Simulation summary

## 4H-SiC, initial symmetry P63mc
vdW-DF-cx results
remark: doubtful: it includes the strain energy of another functional's geometry
ΔE relative to R3m: 0.20 meV per atom